Simulation summary

the gas-phase dissociative ionization e⁻ + Mo(CO)(PMe3) → Mo(PMe3) + CO⁺ + 2 e⁻ was studied in r²SCAN-D4//ωB97X-D3(BJ) (remark: not checked against measurements; a ground state's spin is unsure), where its thermochemical threshold energy at 0 K equals 15.70 eV.
Within r²SCAN + Boltzmann transport with a constant mean free path, CsRh2As2 in I4/mmm (r2SCAN structure) (remark: not checked against measurements) is found to have a transverse orbital magnetoresistance Δρ/ρ (averaged over three axes, with field times mean free path at 100 T nm) of 1.3 %, a transverse orbital magnetoresistance Δρ/ρ (averaged over three axes, with field times mean free path at 1000 T nm) of 38 %, a longitudinal orbital magnetoresistance Δρ/ρ (averaged over three axes, with field times mean free path at 100 T nm) of 0.24 % and a longitudinal orbital magnetoresistance Δρ/ρ (averaged over three axes, with field times mean free path at 1000 T nm) of 11 %.
the gas-phase dissociative electron attachment e⁻ + BI2 → BI + I⁻ was studied in CCSD(T)//ωB97X-D3(BJ) (remark: not checked against measurements), where its thermochemical threshold energy at 0 K equals -0.96 eV.
Within hybrid DFT (HSE06), H_i near the Al2O3/4H-SiC(0001) interface (4.8 Å into the 4H-SiC from interface 2, the C face, (000-1), of 4H-SiC against Al2O3, bonded to 1 C + 1 Si at charge +1, bonded to 3 Si at charge -1) (remark: one site in one model) is found to have a net spin moment (charge state +1) of 0.00 μB, a length of the H atom's shortest bond, to C (charge state +1) of 1.11 Å and an intrinsic atomic orbital (IAO) charge of the H atom (charge state +1) of 0.26 e.
A surface O atom (bonded to 3 Ga; 2.8 Å below the surface's top heavy atom) of pristine surface of amorphous InGaZnO4 was studied in r²SCAN on r²SCAN+rVV10 geometries (remark: one small patch, and a learned potential made the glass), where its Bader charge of O (ground state) equals -1.31 e and its Bader charge of O (with the core hole, counting its charge) equals -0.80 e.
Zn(C2H5) adsorbed on Ru(0001) precovered with 11.8 O per nm² (1.02 nm² cell) was studied in rev-vdW-DF2, where its net Bader charge on the adsorbate equals 0.52 e, its work function change on adsorption equals -0.68 eV and its highest harmonic wavenumber of the adsorbate equals 3021 cm-1.
solid Mg(thd)2(en) (molecular crystal, space group P-1, 4 formula units per primitive cell, an ordered model of a disordered crystal) was studied in r²SCAN+rVV10//rev-vdW-DF2 (remark: the same calculation in rev-vdW-DF2 missed its lab check on differences between like compounds), where its static sublimation energy (no vibrations) equals 164.4 kJ/mol and its sublimation enthalpy at 298 K (estimated as the static energy minus 2RT) equals 159.4 kJ/mol.
Within B3LYP-D4/C-PCM, the second transition state in the aqueous cleavage of the Si-Cl bond of SiCl2(OH)-Cl by acid hydrolysis with H3O⁺ (3 further explicit waters, etchant at 1 mol/L, associative path; at this point: H transfer) is found to have a Si-Cl distance (bond to the leaving group) of 2.109 Å and a magnitude of the imaginary frequency of 451 cm-1.
Within B2GP-PLYP-D3(BJ)//ωB97X-D3(BJ), the gas-phase dissociation IrCp(OH2) → Ir(OH2) + Cp (remark: not checked against measurements; includes a large, rough spin-orbit shift; a ground state's spin is unsure) is found to have a bond dissociation energy at 0 K of 3.64 eV.
wurtzite Al0.75Sc0.25N containing 12.5 at.% lutetium relative to total cations (fully relaxed, single Al30Sc12Lu6N48 SQS, single domain) was studied in DFT (r2SCAN) (remark: the same calculation in r2SCAN+rVV10 missed its lab check), where its piezoelectric constant d33 equals 24.0 pm/V, its piezoelectric constant d31 equals -8.8 pm/V, its piezoelectric constant d15 equals -2.2 pm/V and its piezoelectric constant d33,f of a clamped film (along c) equals 12.62 pm/V.
decomposition of adsorbed CHCHCHC to adsorbed CHCHC and adsorbed CH on Al/Sc-terminated Al3Sc(111) was studied in RPBE//rev-vdW-DF2 (remark: a much lower path may exist), where its activation barrier from the adsorbed reactant equals 1.52 eV.
Within DFT (LDA), P42/nmc-phase ZrO2 whose cation sites are 3.12% Ba and whose O sites are 1.56% vacant, the vacancies compensating the dopant (in-plane lattice fixed to the polar phase's (111) plane at +2% biaxial strain, most stable orientation of this phase, one Zr31BaO63 special quasirandom structure) (remark: the same calculation in r2SCAN+rVV10 missed its lab check; the tetragonal cell is distorted, and is tetragonal only on average) is found to have a mean static permittivity (at fixed strain) of 39.7, a static permittivity normal to the film (at fixed strain, with its fourfold axis at about 55° to the film's normal) of 41.0, a lowest principal static permittivity (at fixed strain) of 25.6, a middle principal static permittivity (at fixed strain) of 33.8 and a highest principal static permittivity (at fixed strain) of 59.5.
Within DFT (r2SCAN), interstitial B in TaC (tantalum(IV) carbide) in Fm-3m (B incorporated from B2H6 with loss of H2, at its preferred site coordinated to 3 C and 1 Ta) (remark: not checked against measurements) is found to have a solution energy (without zero-point energy) of 4.11 eV and a solution energy (with zero-point energy) of 3.80 eV.
Within PBEsol on r²SCAN geometries, the (111) intrinsic stacking fault in Cu (copper) in Fm-3m is found to have a fault energy of 47.0 mJ/m².
Within LAK on r²SCAN geometries, a Ga atom (neighbours O at 1.86, 1.88 and 1.90 Å; nearest metal Ga at 3.11 Å; 1.95 Å from the defect) with the most spin in its sphere at an O vacancy (charge +1; the missing O was bonded to 3 Ga; nearest metals Ga at 1.8 Å, Ga at 2.0 Å, Ga at 2.5 Å, In at 3.4 Å and Ga at 3.9 Å) in amorphous ternary oxide containing indium and gallium in a mole ratio of 1 to 1 (remark: a learned potential made the glass; it may ionize in a larger cell; this form is never the stable one in HSE06) is found to have a net s spin on the atom (in its PAW sphere) of 0.159 electrons, a net p spin on the atom (in its PAW sphere) of 0.107 electrons and a net d spin on the atom (in its PAW sphere) of -0.002 electrons.
The etch step (*Si)2(*SiCl)Si• + ClF3(g) → (*Si)2(*SiCl)SiF + ClF2(g) (the dangling bond taking F from ClF3) on Cl-terminated Si(100)-(2×1) (one Cl per dimer atom) (1.18 nm² slab model) was studied in HSE06-D3(BJ)//r²SCAN+rVV10 with a ωB97M-V cluster correction (remark: not checked against measurements; other bonds change too), where its reaction energy (from the separated reactants to the adsorbed products, before desorption) equals -6.59 eV.
Al solute at the CSL-matched Mo(110)‖Ru(0001) interface (solute coverage 1 atom per 1.05 nm², 15:16 coincidence cell, 24.7° rotation, Ru strained 3% and 0.9%) was studied in DFT-PBEsol (remark: the same calculation in r2SCAN missed its lab check; an idealized interface, with no sites tried inside the Ru), where its Rice-Wang change in the work of separation per solute atom (negative if embrittling) (solute on the Ru fracture surface) equals 0.08 eV.
CH3N(CH3)CHCHN(CH3)CH3 on Ni-terminated δ-Ni2Si(100), indexed with b < a < c was studied in rev-vdW-DF2, where its zero-point energy change on adsorption equals 0.03 eV, its net Bader charge on the adsorbate equals 0.07 e, its work function change on adsorption (one adsorbate per 1.05 nm²) equals -1.49 eV and its highest harmonic wavenumber of the adsorbate equals 3079 cm-1.
Within hybrid DFT (HSE06), F on O's site in a stack of amorphous HfO2 between TiN(001) electrodes (in amorphous HfO2, 4.5 Å from the outermost electrode layer at interface 1, site with 3 Hf nearest neighbours, areal density 8.6×10¹³ cm⁻²) (remark: one site in one model) is found to have a number of Bader electrons that the electrode gains from the defect of 0.51, a length of the F atom's shortest bond, to Hf of 2.1 Å and a Bader charge of the F atom of -0.80 e.
A Fe-on-Ga substitution in α-gallium mononitride (net charge: +1, number of unpaired electrons: 4) was studied in hybrid DFT (HSE06) (remark: its small supercell probably lowers the symmetry; from a small supercell, whose images affect the defect strongly), where its distance from Fe to N (the 2 nearest N) equals 1.93 Å, its stretching force constant between Fe and N (the 2 nearest N) equals 8.7 eV/Å², its distance from Fe to N (the 3rd nearest N) equals 1.93 Å, its stretching force constant between Fe and N (the 3rd nearest N) equals 8.3 eV/Å², its distance from Fe to N (the 4th nearest N) equals 1.95 Å and its stretching force constant between Fe and N (the 4th nearest N) equals 6.3 eV/Å².
a free pair of neutral indium and iridium atoms (lowest potential curve found, separated-atom asymptote set to zero) was studied in scalar-relativistic LDA (remark: not checked against measurements; lacks spin-orbit coupling, which matters here), where its interaction energy (1.1 Å apart) equals 183.0 eV, its interaction energy (1.2 Å apart) equals 116.9 eV, its interaction energy (1.3 Å apart) equals 74.32 eV, its interaction energy (1.4 Å apart) equals 46.79 eV, its interaction energy (1.5 Å apart) equals 28.91 eV and its interaction energy (1.6 Å apart) equals 17.25 eV.
Within PBEsol ΔSCF on r²SCAN+rVV10 geometries, an F atom (in F3S; bonded to S; F-S 1.63 Å) of reacted SF6 (split into F3S (on O) and 3 × F (on Mo)) on Mo(110), with half a layer of O in threefold hollows (2×1) (coverage 0.89 per nm²) (remark: its lab check passed, but had no case like this; other products may be lower) is found to have a core-level F 1s binding energy (from the Fermi level, calibrated to one measured line) of 686.26 eV.
Within ωB97X-D3(BJ), the gas-phase protolysis Ir(EtCp)(chd) + CH3OH → Ir(CH3O)(chd) + EtCpH (EtCpH: 1-ethylcyclopentadiene, chd: 1,3-cyclohexadiene) is found to have a Ir-C distance (reacting bond in the first reactant) of 2.19 Å, a Ir-C Mayer bond order (reacting bond in the first reactant) of 2.12, a Hirshfeld charge on the Ir in the first reactant of 0.15 e, a H-O distance (reacting bond in the second reactant) of 0.96 Å and a H-O Mayer bond order (reacting bond in the second reactant) of 0.98.
Within binary-encounter-Bethe (BEB) theory on Hartree-Fock orbitals with an ωB97M-V threshold, gaseous Ir(PMe3) (name: (trimethylphosphine)iridium) (remark: not checked against measurements; Hartree-Fock's electronic state may differ from DFT's) is found to have an electron-impact ionization rate coefficient (Maxwellian electrons, kT = 2 eV) of 1.5e-15 m³/s, an electron-impact ionization rate coefficient (Maxwellian electrons, kT = 3 eV) of 7.8e-15 m³/s, an electron-impact ionization rate coefficient (Maxwellian electrons, kT = 5 eV) of 3.7e-14 m³/s and an electron-impact ionization rate coefficient (Maxwellian electrons, kT = 10 eV) of 1.6e-13 m³/s.
Within LAK on r²SCAN geometries, a Ga atom (bonded to 4 O; to 5 O without the defect; 2.21 Å from the defect) at an O vacancy holding two H (charge 0; as two H on metals; the missing O was bonded to 3 Ga; nearest metals Ga at 1.6 Å, Ga at 2.2 Å, Ga at 3.1 Å, Zn at 3.2 Å and Ga at 3.3 Å) in amorphous ternary oxide containing gallium and zinc in a mole ratio of 2 to 1 (remark: such values missed their lab check; a learned potential made the glass; the sign means little, as η is near 1) is found to have a quadrupole coupling C_Q of ⁷¹Ga of 13.7 MHz.
Within r²SCAN ΔSCF on r²SCAN+rVV10 geometries, a C atom (bonded to 3 H and S) of intact adsorbed MeSH on clean (0001)-oriented α-Al2O3 surface (adsorbate coverage of 0.73 per nm²) (remark: not checked against measurements) is found to have a core-level C 1s binding-energy shift (relative to C bonded to 3 H and S in gaseous MeSH) of -0.24 eV, an initial-state part of the C 1s shift (relative to C bonded to 3 H and S in gaseous MeSH) of 0.82 eV and a final-state (screening) part of the C 1s shift (relative to C bonded to 3 H and S in gaseous MeSH) of -1.06 eV.
Within DFT (r2SCAN), absorbed moisture (a single H2O, molecular or as two -OH groups) in amorphous indium-gallium-zinc oxide with a metal atom ratio of 2:1:1 (at a site beside a void where it rests at charge 0 as two hydroxyls, with O bonded to In at 2.14 Å, In at 2.14 Å, and O bonded to Zn at 2.06 Å, In at 2.12 Å, Fermi level at the conduction band minimum, against water vapour) (remark: a learned potential made the glass; not checked against measurements, and a related check on crystals missed; without dispersion; one site in one model) is found to have a formation energy (charge 0) of -1.21 eV.
Within RPA@PBEsol//r²SCAN+rVV10, diethylzinc on a clean tungsten (110) surface (molecular adsorbate, areal density 0.88 nm⁻²) (remark: not checked against measurements; the RPA's k-mesh may be too coarse; at best metastable, as a reacted form is lower in r2SCAN+rVV10) is found to have an adsorption energy (negative if bound) of -1.61 eV.
An O atom (neighbours Ga at 1.87 Å (which has 4 O), Ga at 1.89 Å (4 O), Ga at 1.90 Å (5 O); 2.65 Å from the defect) at an O vacancy (charge 0; the missing O was bonded to 3 Ga; nearest metals Ga at 1.5 Å, Ga at 1.6 Å, Ga at 2.5 Å, Ga at 3.3 Å and Ga at 3.3 Å) in Ga2O3 in the amorphous phase was studied in LAK ΔSCF on r²SCAN geometries (remark: not checked against measurements; a learned potential made the glass), where its core-level O 1s binding-energy shift (relative to its element's mean in the defect-free film) equals 0.55 eV.
(Mg, Sb) co-doped anatase TiO2 (1 Mg_Ti + 2 Sb_Ti in 8 f.u.) (stress-free P2 structure, lowest-energy arrangement identified, parent anatase axes, a ≤ b) was studied in DFT (LDA) (remark: not checked against measurements), where its lattice constant a equals 3.792 Å, its lattice constant b equals 3.792 Å, its lattice constant c equals 9.729 Å and its volume per formula unit equals 34.97 Å³.
Within DFT (r2SCAN), a Zn atom (bonded to 4 O at 1.93 to 2.10 Å) in amorphous In-Zn oxide (In:Zn = 5:1) (defect-free, quenched sample 2) (remark: such values missed their lab check; a learned potential made the glass; the sign means little, as η is near 1) is found to have a quadrupole coupling C_Q of ⁶⁷Zn of 10.1 MHz and a field-gradient asymmetry η of 0.96.
Within r²SCAN+rVV10, one Br atom on freestanding N-doped porous graphene (one C₆ ring removed, N substituting for the 6 rim atoms) (permeation TS) (remark: may not be converged) is found to have a deformation energy of the sheet of 0.03 eV.